1. ordered Hf0.5Zr0.5O2 [Pc, #7], substitutional Mg on the Hf site, polar orthorhombic phase, Hf and Zr in alternate (001) planes, charge -1, spin 1/2, about C1 symmetry, nucleus: Zr with 7 O at 2.01 to 2.28 Å, 2.28 Å from the atom with the most spin: DD-PBE0 on HSE06 geometries (remark: the isotropic part is numerically unsure by about 3 MHz; the isotropic part lacks core polarization) isotropic ⁹¹Zr hyperfine coupling a 8.39 MHz
2. atomic H on O-precovered Rh(111) (7.9 O/nm²), 1.01 nm² surface supercell: rev-vdW-DF2 (remark: the search may have missed a lower arrangement of the layer) shortest bond from adsorbate H to surface Rh 1.81 Å
3. 4-atom Ag nucleus on a Mo(110) substrate, most stable three-dimensional or standing geometry: r2SCAN+rVV10 shortest Ag-Ag distance within the cluster 2.72 Å, shortest distance to a surface Mo atom 2.75 Å, net Bader charge on the cluster -0.70 e, net Hirshfeld spin moment on the cluster 0.0 μB, adhesion energy against the free cluster frozen in this shape (positive if bound) 7.69 eV
4. La5Ru3Al2 [I213, #199], r²SCAN geometry: LAK + Boltzmann transport with a constant mean free path (remark: not checked against measurements) transverse orbital magnetoresistance Δρ/ρ (averaged over three axes, with field times mean free path at 100 T nm) 2.4 %, transverse orbital magnetoresistance Δρ/ρ (averaged over three axes, with field times mean free path at 1000 T nm) 58 %, longitudinal orbital magnetoresistance Δρ/ρ (averaged over three axes, with field times mean free path at 100 T nm) 1.3 %, longitudinal orbital magnetoresistance Δρ/ρ (averaged over three axes, with field times mean free path at 1000 T nm) 24 %
5. MgO [Fm-3m, #225], Zn interstitial migration, path: the lowest for long-range travel, charge +2: r2SCAN (remark: not checked against measurements) migration barrier 0.84 eV, migration volume (positive if pressure raises the barrier) 0.6 Å³, slope of the migration barrier with tensile biaxial strain in the (001) plane (minimum over orientations) -270 meV/%, slope of the migration barrier with tensile biaxial strain in the (001) plane (maximum over orientations) 122 meV/%, slope of the migration barrier with tensile strain under uniaxial stress along [110] (minimum over orientations) -155 meV/%, slope of the migration barrier with tensile strain under uniaxial stress along [110] (maximum over orientations) 58 meV/%
6. amorphous InGaZnO4, Zn atom (bonded to 6 O; 3.93 Å from the defect) at interstitial H (charge -1; as a hydroxyl; nearest metals Ga at 2.4 Å, Ga at 2.5 Å, Ga at 2.7 Å, In at 2.8 Å and Ga at 2.9 Å): HSE06 on r2SCAN geometries (remark: such values missed their lab check; a learned potential made the glass; it may ionize in a larger cell; metals trap two of the electrons, and in HSE06 such forms are almost never as stable as charge +1) quadrupole coupling C_Q of ⁶⁷Zn 20.4 MHz
7. bixbyite In2O3, missing In atom neighboring substitutional W on the In site, lowest formation energy configuration for each q: r2SCAN (remark: not checked against measurements) lowest principal value of the elastic dipole (positive if it expands the crystal) (charge 0) -3.7 eV, middle principal value of the elastic dipole (positive if it expands the crystal) (charge 0) -0.3 eV, highest principal value of the elastic dipole (positive if it expands the crystal) (charge 0) 1.8 eV
8. amorphous In-Ga-Zn oxide (In:Ga:Zn = 4:2:3), Zn atom (bonded to 4 O; 3.17 Å from the defect) at interstitial H (charge +1; as a hydroxyl; nearest metals Zn at 2.4 Å, In at 2.5 Å, Zn at 2.6 Å, In at 2.7 Å and Ga at 3.0 Å): HSE06 on r2SCAN geometries (remark: such values missed their lab check; a learned potential made the glass) quadrupole coupling C_Q of ⁶⁷Zn -14.4 MHz
9. gaseous BF3⁻, doublet, anion of: boron trifluoride: ωB97X-D3(BJ) (remark: the ion is at best metastable) harmonic wavenumber (mode 1 of 6 in ascending order) 408 cm-1, harmonic wavenumber (mode 2 of 6 in ascending order) 412 cm-1, harmonic wavenumber (mode 3 of 6 in ascending order) 566 cm-1, harmonic wavenumber (mode 4 of 6 in ascending order) 727 cm-1, harmonic wavenumber (mode 5 of 6 in ascending order) 1091 cm-1, harmonic wavenumber (mode 6 of 6 in ascending order) 1092 cm-1
10. the aqueous cleavage of the Ge-Si bond of Ge(SiH3)(OH)2-SiH3 (a cluster model of SiGe) by F⁻, no further explicit waters, etchant at 1 mol/L, associative path: r2SCAN-D4/SMD//B3LYP-D4 (remark: this method missed its lab check; with so few waters the separated reactants lie too high, so the etchant seems too reactive) Gibbs energy of the reactant complex relative to the separated reactants (25 °C) -34.1 kJ/mol, Gibbs energy of the first transition state relative to the separated reactants (Ge-F forms, 25 °C) -21.6 kJ/mol, Gibbs energy of the first intermediate relative to the separated reactants (adduct, 25 °C) -39.6 kJ/mol, Gibbs energy of the second transition state relative to the separated reactants (Ge-Si breaks, 25 °C) 34.8 kJ/mol, Gibbs energy of the second intermediate relative to the separated reactants (with the bond broken and a new group on the center, 25 °C) 28.4 kJ/mol, Gibbs energy of the third transition state relative to the separated reactants (H transfer, 25 °C) 29.3 kJ/mol
11. the reaction Al(CH3CH(CH3)O)(CH3)* → Al(CH3)* + CH3CH(CH3)O* on Al-terminated Al3Ti(110): r2SCAN+rVV10//rev-vdW-DF2 (remark: this method puts whole depositions too far uphill) reaction energy (each species adsorbed separately) 0.39 eV
12. α-cristobalite SiO2(101) with 4.9 × 10^14 cm⁻² single silanols, after adsorbing 4.9 × 10^14 cm⁻² HF, surface unit cell of 1.63 nm²: HSE06//r2SCAN+rVV10 highest occupied level of the slab (relative to vacuum) -8.99 eV, lowest unoccupied level of the slab (relative to vacuum) -2.05 eV
13. zinc-blende GaP [F-43m, #216], substitutional As on the P site, BTE-RTA at 300 K, neutral defect density of 1e20 cm^-3: PBEsol (partly with r2SCAN force constants) + T-matrix and Boltzmann transport (remark: the same calculation in r2SCAN missed its lab check) phonon frequency (below which 50% of the heat is carried) 1.8 THz, phonon mean free path (below which 50% of the heat is carried) 570 nm
14. O substituting for one Al atom in the first atomic layer of Al-terminated γ-TiAl(110), 4-atom reference cell for Miller indices, O off its nominal site in the optimized geometry: rev-vdW-DF2 height of O above the clean surface's top atoms 0.16 Å, displacement of O from the lattice site 1.44 Å, distance from O to the nearest Al 1.83 Å, distance from O to the nearest Ti 1.96 Å, Bader charge of O -1.40 e, largest displacement of a host atom 0.59 Å
15. H3PO4-promoted hydrolytic cleavage of the Si–N bond of Si(NHSiH3)(OSiH3)(OH)-NHSiH3 (a cluster representing silicon oxynitride) in water, 3 additional explicit water molecules, 1 M etchant, associative mechanism: ωB97M-V/C-PCM//B3LYP-D4 (remark: this method missed its lab check; in ωB97M-V/SMD it lies below a neighboring minimum, so is no barrier from that side) Gibbs energy of the second transition state relative to the separated reactants (H transfer, 25 °C) 32.6 kJ/mol
16. Sr/Sn co-substituted wurtzite GaN with cation-site fractions of 12.5% Sr and 12.5% Sn, zero external stress, random alloy modelled by one Ga36Sr6Sn6N48 SQS: r2SCAN (remark: not checked against measurements; the gap is narrow, which makes responses unsure) electromechanical coupling kt² 1.6 %
17. a-In–Ga–Zn–O with cation ratio In:Ga:Zn = 1:2:1, Ga atom (bonded to 4 O at 1.82 to 1.89 Å), melt-quench model no. 3, without defects: HSE06 on r2SCAN geometries (remark: such values missed their lab check; a learned potential made the glass) quadrupole coupling C_Q of ⁷¹Ga 37.3 MHz
18. pair of neutral Ca and Sn atoms in vacuum, lowest electronic state identified: scalar-relativistic r2SCAN highest occupied orbital energy (1.2 Å apart) -3.87 eV, highest occupied orbital energy (1.3 Å apart) -3.73 eV, highest occupied orbital energy (1.4 Å apart) -3.62 eV, highest occupied orbital energy (1.5 Å apart) -3.53 eV, highest occupied orbital energy (1.6 Å apart) -3.45 eV, highest occupied orbital energy (1.8 Å apart) -3.28 eV
19. gas-phase abstraction Ru(dmbd)(CO)3 + OH → Ru(CH3C(CH2)C(CH2)CH2)(CO)3 + H2O, dmbd: 2,3-dimethylbutadiene: ωB97M-V//ωB97X-D3(BJ) (remark: this method missed its lab check on activation energies) activation enthalpy at 298 K (from separated reactants, doublet path) -3.4 kJ/mol
20. HfSiO4 [I41/amd, #141], missing O atom, charge +1, spin 1/2, about Cs symmetry, nucleus: O with 1 Si at 1.61 Å and 2 Hf at 2.22 to 2.23 Å, 1.61 Å from the atom with the most spin: HSE06 (remark: this charge is never the stable one) principal ¹⁷O hyperfine value (smallest in size) -38.9 MHz, principal ¹⁷O hyperfine value (middle in size) -40.2 MHz, principal ¹⁷O hyperfine value (largest in size) -80.3 MHz, core-polarization part of the isotropic ¹⁷O hyperfine coupling 9.91 MHz
21. O at an interstitial site in amorphous In-Ga oxide (In:Ga = 2:1 at. ratio), where at net charge 0 the defect is a peroxide dumbbell, its two O ends bound to In at 2.10/2.12 Å and 2.27/2.33 Å respectively: r2SCAN (remark: a learned potential made the glass; not checked against measurements, and a related check on crystals missed; a single hole may be bound too weakly; one site in one model) transition level below conduction band (0/-1) 0.36 eV, transition level below conduction band (-1/-2) 0.90 eV, transition level above valence band (0/-1) 1.14 eV, transition level above valence band (-1/-2) 0.60 eV
22. Ru(0001)-(2×2) with 0.25 ML of O in hcp sites, Mo atom (in Cl3MoO; bonded to O and 3 Cl, and to O and Ru of the surface) of reacted MoOCl4 (split into Cl3MoO (on O and Ru) and Cl (on Ru)), adsorbed at an areal density of 0.99/nm²: r2SCAN ΔSCF on r2SCAN+rVV10 geometries (remark: its lab check passed, but had no case like this; its calibration, in a metal, may not carry over; other products may be lower; less sure for a transition metal in a compound) core-level Mo 3d5/2 binding energy (from the Fermi level, calibrated to one measured line) 229.30 eV
23. CrB-type SrGe [Cmcm, #63], unit cell chosen so that c < a < b: RPBE + Boltzmann transport with electron-phonon scattering (remark: the same calculation in r2SCAN missed its lab check) phonon-limited resistivity at 295 K (along a) 39.9 μΩ cm, phonon-limited resistivity at 295 K (along b) 93.3 μΩ cm, phonon-limited resistivity at 295 K (along c) 22.9 μΩ cm, phonon-limited resistivity at 295 K (from the conductivity's mean over directions) 37.7 μΩ cm, electron mean free path at 295 K, as ρλ over the phonon-limited resistivity 8.79 nm
24. bare Cu(111), surface Cu atom (bonded to 9 Cu, and to Cl of the adsorbate; 0.1 Å above the adsorbate-free surface's top heavy atom; one of 4 alike) beside reacted SiCl4 (split into Cl3Si (on Cu) and Cl (on Cu)), coverage 1.14 per nm²: r2SCAN ΔSCF on r2SCAN+rVV10 geometries (remark: its lab check passed, but had no case like this; other products may be lower) core-level Cu 2p3/2 binding energy (from the Fermi level, calibrated to one measured line) 932.55 eV, core-level Cu 2p3/2 binding-energy shift (relative to the substrate's own line) -0.25 eV, initial-state part of the Cu 2p3/2 shift (relative to the substrate's own line) -0.36 eV, final-state (screening) part of the Cu 2p3/2 shift (relative to the substrate's own line) 0.11 eV